Relaxed structures from a DFT study of N on As's site at the As core of the 90° Shockley partial in BAs (F-43m)

They can include metastable forms and reference structures, such as a clean host or a free molecule. Learned potentials proposed many of the starting structures, and made any amorphous part.

The defect in the dipole's cell (As287B288N, charge -2), relaxed in r2SCAN:
576
Lattice="16.5858 -16.6472 0.0114 18.557 16.6472 -0.0169 0 0 13.5337" pbc="T T T"
As 17.331 -14.205 0.028
B 19.242 -13.494 0.027
As 13.283 -11.452 0.02
As 19.155 -11.422 0.02
B 15.237 -10.741 0.021
B 21.07 -10.699 0.014
As 9.282 -8.69 0.017
As 15.205 -8.658 0.017
As 21.041 -8.647 0.011
B 11.255 -7.968 0.004
B 17.165 -7.964 0.016
As 17.186 -5.886 0.017
As 22.985 -5.917 0.002
B 24.927 -5.269 0.017
B 7.256 -5.173 0.012
B 13.265 -5.175 0.013
B 19.152 -5.199 0.011
As 7.19 -3.079 0.006
As 13.347 -3.087 0.015
As 19.266 -3.128 -0.002
B 3.211 -2.43 0.027
B 15.363 -2.414 0.017
As 32.304 -0.376 0.013
As 15.578 -0.339 0.032
B 17.567 0.348 0.018
B 30.332 0.281 0.015
B 0.993 0.354 0.038
As 17.794 2.421 0.016
As 29.98 2.357 0.019
As 6.493 2.494 0.009
As 12.061 2.562 0.027
B 25.823 2.995 -0.003
B 19.786 3.109 0.015
B 31.926 3.115 0.014
B 13.999 3.182 0.013
As 25.847 5.115 -0.002
As 14.074 5.232 0.009
As 19.89 5.185 0.011
B 27.839 5.831 0.003
B 16.018 5.906 0.008
B 21.875 5.864 0.012
As 16.048 7.967 0.006
As 21.905 7.952 0.009
B 12.19 8.638 0
B 23.875 8.647 0.009
B 17.991 8.661 0.005
As 12.18 10.668 0.008
As 17.97 10.733 0.003
As 23.858 10.746 0.004
B 14.09 11.39 -0.006
B 19.91 11.43 0.004
As 19.831 13.508 0.004
B 15.906 14.183 -0.012
B 26.879 -2.617 0.055
As 2.992 -0.337 0.068
B 6.744 0.397 0.081
As 27.1 -0.61 0.204
B 11.602 0.576 0.302
B 9.95 0.571 0.996
As 9.325 2.549 1.528
As 10.306 -3.006 1.594
B 7.361 5.977 1.645
As 14.41 -14.219 1.714
B 16.335 -13.502 1.717
As 16.239 -11.429 1.712
As 22.041 -11.391 1.696
B 12.256 -10.789 1.71
B 18.175 -10.728 1.71
As 12.238 -8.676 1.702
As 18.142 -8.656 1.707
As 23.93 -8.639 1.681
B 8.291 -7.971 1.709
B 14.214 -7.969 1.71
B 20.083 -7.955 1.704
B 25.868 -7.987 1.697
As 25.868 -5.961 1.706
As 14.235 -5.873 1.71
As 20.105 -5.891 1.705
As 8.29 -5.843 1.698
B 27.808 -5.342 1.72
B 16.22 -5.192 1.71
B 22.055 -5.21 1.698
B 10.281 -5.126 1.652
As 27.802 -3.334 1.732
As 4.239 -3.105 1.721
As 16.317 -3.112 1.71
As 22.138 -3.144 1.699
B 29.682 -2.567 1.709
B 24.083 -2.487 1.674
B 6.197 -2.365 1.733
B 12.391 -2.35 1.688
B 18.318 -2.427 1.701
As 29.423 -0.537 1.715
As 18.502 -0.355 1.705
As 24.265 -0.419 1.707
B 20.511 0.326 1.694
B 33.242 0.342 1.694
B 14.696 0.366 1.732
As 26.738 2.293 1.721
As 14.898 2.443 1.707
As 20.753 2.396 1.698
As 3.642 2.456 1.712
B 22.792 3.044 1.697
B 28.871 2.961 1.703
B 16.863 3.125 1.707
B 5.518 3.199 1.692
B 11.173 3.321 1.684
As 22.864 5.142 1.695
As 28.829 5.102 1.698
As 16.963 5.198 1.701
As 11.198 5.328 1.688
B 24.863 5.817 1.706
B 13.139 5.942 1.697
B 18.927 5.887 1.701
As 24.878 7.941 1.698
As 13.154 7.977 1.698
As 18.963 7.964 1.698
B 15.085 8.664 1.695
B 20.924 8.656 1.699
As 15.065 10.72 1.693
As 20.907 10.742 1.698
B 16.987 11.422 1.693
B 22.862 11.453 1.697
As 16.9 13.49 1.685
B 18.818 14.199 1.69
As 18.62 16.292 1.697
As 12.729 -0.277 1.773
B 26.202 0.266 1.766
B 3.966 0.376 1.773
As 6.034 -0.264 1.871
As 9.845 -0.233 3.032
B 9.405 -2.297 3.293
B 8.348 3.286 3.252
As 8.33 5.309 3.315
As 17.335 -14.204 3.41
B 19.244 -13.488 3.411
As 13.288 -11.452 3.4
As 19.155 -11.42 3.402
B 15.24 -10.741 3.402
B 21.075 -10.711 3.395
As 9.28 -8.692 3.398
As 15.208 -8.659 3.399
As 21.045 -8.652 3.394
B 11.25 -7.957 3.388
B 17.166 -7.965 3.399
B 22.976 -7.959 3.38
As 17.19 -5.888 3.399
As 22.989 -5.914 3.392
As 11.259 -5.836 3.372
B 24.928 -5.262 3.393
B 13.256 -5.159 3.402
B 19.153 -5.196 3.397
B 7.307 -5.114 3.399
As 24.963 -3.224 3.406
As 30.636 -3.205 3.407
As 13.32 -3.062 3.411
As 19.251 -3.125 3.399
As 7.295 -2.975 3.395
B 26.889 -2.6 3.416
B 3.19 -2.434 3.405
B 15.358 -2.407 3.409
B 21.216 -2.44 3.4
As 27.115 -0.593 3.36
As 21.412 -0.372 3.404
As 32.345 -0.371 3.386
As 2.972 -0.34 3.42
As 15.559 -0.333 3.444
B 17.568 0.347 3.416
B 23.39 0.265 3.435
B 30.382 0.292 3.36
B 0.997 0.354 3.4
B 11.787 0.404 3.446
As 23.733 2.331 3.421
As 17.8 2.42 3.397
As 29.989 2.36 3.382
As 12.022 2.495 3.375
As 6.47 2.562 3.398
B 25.818 2.981 3.441
B 13.973 3.147 3.394
B 19.795 3.104 3.392
B 31.934 3.116 3.383
As 25.847 5.105 3.418
As 14.059 5.213 3.389
As 19.895 5.184 3.39
B 27.84 5.827 3.393
B 16.009 5.894 3.391
B 21.884 5.858 3.389
B 10.248 5.982 3.377
As 10.249 8.005 3.387
As 16.042 7.96 3.388
As 21.915 7.957 3.387
B 12.194 8.644 3.395
B 17.986 8.655 3.389
B 23.891 8.662 3.388
As 12.188 10.674 3.403
As 17.966 10.728 3.386
As 23.885 10.778 3.385
B 14.103 11.388 3.395
B 19.904 11.426 3.387
As 19.817 13.502 3.385
B 15.938 14.185 3.386
B 6.925 0.566 3.699
B 8.569 0.563 4.406
As 9.187 2.531 4.931
As 10.293 -3.006 5.043
B 7.371 5.967 5.033
As 14.404 -14.222 5.1
B 16.332 -13.506 5.102
As 16.237 -11.431 5.096
As 22.04 -11.381 5.095
B 12.28 -10.757 5.09
B 18.173 -10.731 5.095
As 12.252 -8.66 5.081
As 18.139 -8.659 5.092
As 23.938 -8.638 5.067
B 8.288 -7.976 5.09
B 14.222 -7.961 5.089
B 20.078 -7.962 5.087
B 25.872 -7.966 5.085
As 8.289 -5.851 5.087
As 14.241 -5.873 5.087
As 20.099 -5.9 5.089
As 25.874 -5.936 5.09
B 27.812 -5.294 5.103
B 16.224 -5.192 5.09
B 22.041 -5.22 5.086
B 10.274 -5.128 5.068
As 27.799 -3.262 5.113
As 22.124 -3.167 5.097
As 4.22 -3.123 5.088
As 16.323 -3.116 5.096
B 24.047 -2.503 5.13
B 29.668 -2.502 5.09
B 6.155 -2.369 5.085
B 18.319 -2.426 5.097
B 12.342 -2.345 5.123
As 24.366 -0.492 5.108
As 18.502 -0.353 5.097
As 29.55 -0.402 5.075
B 20.478 0.332 5.088
B 33.267 0.342 5.083
B 3.847 0.373 5.127
B 14.578 0.372 5.148
As 26.982 2.302 5.112
As 14.883 2.441 5.093
As 20.735 2.402 5.09
As 3.639 2.463 5.094
B 16.858 3.12 5.086
B 22.758 3.063 5.096
B 28.951 3.062 5.087
B 5.522 3.22 5.095
B 11.124 3.192 5.065
As 16.961 5.196 5.083
As 22.851 5.153 5.089
As 28.878 5.154 5.08
As 11.17 5.255 5.069
B 24.848 5.836 5.09
B 13.119 5.907 5.082
B 18.927 5.882 5.081
As 24.872 7.949 5.082
As 13.142 7.956 5.085
As 18.962 7.96 5.079
B 15.081 8.644 5.082
B 20.922 8.649 5.079
As 15.068 10.7 5.081
As 20.903 10.734 5.077
B 16.989 11.418 5.081
B 22.854 11.44 5.076
As 16.91 13.489 5.083
B 18.83 14.199 5.085
As 18.654 16.295 5.088
As 5.799 -0.284 5.177
As 12.497 -0.254 5.244
B 27.546 0.267 5.162
As 8.676 -0.263 6.41
B 9.135 -2.327 6.667
B 23.367 0.224 6.747
B 8.346 3.268 6.665
As 8.321 5.299 6.721
As 17.335 -14.204 6.798
B 19.245 -13.492 6.796
As 13.288 -11.448 6.786
As 19.157 -11.42 6.788
B 15.24 -10.738 6.789
B 21.072 -10.696 6.782
As 9.279 -8.692 6.782
As 15.206 -8.656 6.784
As 21.044 -8.643 6.779
B 11.254 -7.97 6.77
B 17.165 -7.963 6.784
B 22.977 -7.953 6.763
As 11.271 -5.859 6.753
As 17.185 -5.887 6.784
As 22.99 -5.908 6.775
B 24.937 -5.259 6.785
B 7.256 -5.173 6.778
B 13.264 -5.176 6.778
B 19.149 -5.199 6.783
As 30.607 -3.215 6.784
As 7.189 -3.079 6.772
As 13.345 -3.087 6.779
As 19.258 -3.128 6.8
B 26.892 -2.602 6.827
B 3.213 -2.43 6.797
B 15.361 -2.415 6.78
B 21.245 -2.444 6.803
As 21.386 -0.376 6.781
As 32.362 -0.374 6.773
As 2.999 -0.336 6.845
As 15.574 -0.34 6.793
B 17.558 0.348 6.778
B 30.421 0.295 6.76
B 1.007 0.355 6.818
B 6.743 0.398 6.849
As 23.729 2.311 6.776
As 17.791 2.421 6.78
As 29.997 2.364 6.785
As 6.493 2.495 6.777
As 12.062 2.561 6.794
B 25.817 2.965 6.772
B 19.782 3.11 6.778
B 31.938 3.122 6.781
B 13.999 3.181 6.778
As 25.844 5.098 6.767
As 14.074 5.231 6.776
As 19.888 5.186 6.776
B 27.836 5.826 6.767
B 16.019 5.905 6.775
B 21.873 5.864 6.776
B 10.242 5.977 6.762
As 10.24 8.02 6.773
As 16.05 7.966 6.774
As 21.905 7.952 6.773
B 12.188 8.65 6.777
B 23.875 8.646 6.774
B 17.992 8.659 6.772
As 12.179 10.686 6.783
As 17.973 10.731 6.772
As 23.858 10.745 6.77
B 14.098 11.383 6.766
B 19.912 11.429 6.772
As 19.834 13.507 6.776
B 15.92 14.18 6.779
As 24.964 -3.228 6.866
As 27.111 -0.6 7.022
B 11.603 0.576 7.068
B 9.951 0.57 7.762
As 29.424 -0.536 8.327
As 9.327 2.548 8.296
B 10.28 -5.127 8.418
As 10.305 -3.007 8.36
B 7.365 5.985 8.415
As 14.411 -14.218 8.484
B 16.336 -13.501 8.487
As 16.239 -11.429 8.48
As 22.044 -11.385 8.464
B 12.254 -10.79 8.475
B 18.175 -10.727 8.478
As 12.235 -8.677 8.468
As 18.141 -8.657 8.475
As 23.934 -8.628 8.451
B 8.289 -7.972 8.474
B 14.211 -7.971 8.476
B 20.082 -7.955 8.472
B 25.857 -7.945 8.492
As 14.23 -5.876 8.477
As 20.097 -5.896 8.473
As 25.851 -5.889 8.503
As 8.29 -5.844 8.464
B 27.799 -5.313 8.496
B 16.213 -5.194 8.476
B 22.039 -5.217 8.471
As 22.17 -3.169 8.522
As 4.242 -3.105 8.489
As 16.298 -3.114 8.48
B 29.634 -2.561 8.488
B 6.199 -2.365 8.501
B 12.389 -2.352 8.453
B 18.286 -2.428 8.476
As 24.209 -0.478 8.487
As 18.46 -0.352 8.481
As 12.728 -0.279 8.538
B 20.44 0.332 8.462
B 33.239 0.344 8.471
B 3.97 0.378 8.546
B 14.694 0.365 8.497
As 26.732 2.281 8.511
As 14.898 2.441 8.473
As 20.731 2.401 8.469
As 3.645 2.459 8.481
B 28.87 2.966 8.468
B 16.86 3.125 8.473
B 22.77 3.064 8.466
B 5.52 3.203 8.46
B 11.176 3.317 8.454
As 28.825 5.105 8.46
As 16.963 5.197 8.468
As 22.854 5.154 8.466
As 11.2 5.323 8.461
B 24.858 5.816 8.471
B 13.14 5.942 8.464
B 18.926 5.888 8.467
As 24.877 7.941 8.464
As 13.155 7.978 8.467
As 18.963 7.965 8.465
B 15.087 8.661 8.465
B 20.924 8.657 8.465
As 15.066 10.717 8.465
As 20.908 10.742 8.465
B 16.989 11.42 8.464
B 22.863 11.453 8.464
As 16.909 13.488 8.463
B 18.824 14.199 8.466
As 18.622 16.292 8.477
As 27.708 -3.296 8.556
As 6.037 -0.264 8.642
B 26.16 0.251 8.608
B 24.199 -2.638 8.754
As 9.846 -0.234 9.799
B 8.35 3.286 10.018
B 23.003 -7.925 10.146
As 11.257 -5.838 10.139
B 9.406 -2.297 10.061
As 32.271 -0.381 10.126
B 23.3 0.284 10.127
B 30.244 0.299 10.098
As 29.968 2.371 10.144
As 12.024 2.489 10.142
B 31.925 3.112 10.149
As 8.33 5.309 10.082
B 10.247 5.986 10.144
B 15.918 14.183 10.148
As 17.335 -14.201 10.179
B 19.247 -13.483 10.179
As 13.28 -11.455 10.166
As 19.16 -11.413 10.169
B 15.235 -10.746 10.168
B 21.083 -10.697 10.162
As 9.278 -8.692 10.164
As 15.203 -8.663 10.166
As 21.058 -8.63 10.16
B 11.248 -7.959 10.155
B 17.161 -7.969 10.165
As 17.18 -5.893 10.165
As 23.013 -5.857 10.155
B 13.252 -5.161 10.169
B 19.14 -5.203 10.163
B 7.308 -5.114 10.166
B 24.913 -4.953 10.162
N 24.932 -3.282 10.171
As 30.609 -3.198 10.17
As 13.311 -3.063 10.179
As 19.224 -3.132 10.162
As 7.297 -2.975 10.163
B 26.477 -2.736 10.225
B 21.181 -2.456 10.159
B 3.194 -2.434 10.173
B 15.343 -2.408 10.178
As 21.343 -0.378 10.15
As 2.971 -0.339 10.192
As 15.546 -0.333 10.218
B 0.992 0.357 10.174
B 11.789 0.4 10.214
B 17.547 0.35 10.191
As 23.707 2.343 10.179
As 17.791 2.423 10.167
As 6.471 2.563 10.165
B 25.808 2.989 10.212
B 13.975 3.144 10.161
B 19.783 3.113 10.161
As 25.839 5.11 10.185
As 14.062 5.21 10.155
As 19.891 5.19 10.158
B 27.836 5.826 10.158
B 16.011 5.893 10.158
B 21.878 5.871 10.156
As 10.245 8.013 10.153
As 16.044 7.958 10.156
As 21.913 7.964 10.155
B 12.191 8.646 10.16
B 17.987 8.655 10.157
B 23.89 8.665 10.153
As 12.178 10.676 10.171
As 17.967 10.727 10.155
As 23.886 10.779 10.151
B 14.09 11.392 10.16
B 19.905 11.426 10.155
As 19.823 13.502 10.154
As 26.461 -0.65 10.444
B 6.928 0.566 10.466
B 8.571 0.563 11.173
B 24.166 -2.706 11.551
As 24.257 -0.626 11.658
As 9.189 2.53 11.696
As 12.25 -8.662 11.848
As 23.937 -8.633 11.83
B 25.855 -7.934 11.824
As 25.85 -5.88 11.829
B 22.026 -5.24 11.842
B 10.274 -5.128 11.836
As 22.15 -3.205 11.794
As 10.293 -3.006 11.812
B 29.587 -2.5 11.817
As 29.447 -0.413 11.828
B 33.199 0.339 11.84
B 11.126 3.188 11.829
As 11.172 5.25 11.83
As 28.872 5.155 11.847
B 13.12 5.904 11.845
B 7.371 5.97 11.797
As 13.144 7.952 11.846
As 18.962 7.961 11.848
As 24.871 7.955 11.848
B 15.08 8.646 11.846
B 20.922 8.651 11.848
As 15.063 10.704 11.845
As 20.903 10.735 11.845
B 16.984 11.421 11.844
B 22.855 11.44 11.843
As 16.905 13.494 11.842
B 18.825 14.2 11.845
As 18.618 16.292 11.844
As 14.389 -14.223 11.864
B 16.324 -13.51 11.868
As 16.232 -11.435 11.863
As 22.041 -11.378 11.86
B 12.276 -10.76 11.857
B 18.17 -10.733 11.861
As 18.136 -8.663 11.857
B 8.288 -7.975 11.857
B 14.219 -7.963 11.856
B 20.076 -7.965 11.852
As 14.238 -5.874 11.855
As 20.088 -5.909 11.852
As 8.29 -5.85 11.854
B 27.802 -5.308 11.874
B 16.22 -5.194 11.857
As 27.702 -3.29 11.855
As 4.222 -3.124 11.855
As 16.311 -3.117 11.861
B 6.157 -2.369 11.853
B 18.3 -2.427 11.856
B 12.34 -2.346 11.893
As 18.492 -0.353 11.867
As 5.801 -0.284 11.943
B 20.471 0.338 11.851
B 3.849 0.374 11.893
B 14.575 0.372 11.922
As 26.97 2.312 11.88
As 14.882 2.441 11.863
As 20.729 2.409 11.854
As 3.64 2.465 11.86
B 16.856 3.121 11.857
B 22.75 3.081 11.851
B 28.942 3.063 11.855
B 5.523 3.222 11.861
As 16.961 5.196 11.852
As 22.848 5.166 11.852
B 24.846 5.846 11.856
B 18.926 5.884 11.851
As 12.495 -0.255 12.015
B 27.473 0.25 11.957
As 8.677 -0.263 13.177
B 9.136 -2.327 13.435
B 8.346 3.267 13.429
B 22.974 -7.959 13.528
As 11.272 -5.858 13.521
As 24.961 -3.24 13.476
As 30.589 -3.203 13.52
B 21.262 -2.45 13.513
As 21.441 -0.383 13.504
B 23.476 0.249 13.478
As 23.756 2.333 13.499
As 8.32 5.297 13.484
B 10.241 5.975 13.511
As 10.239 8.016 13.512
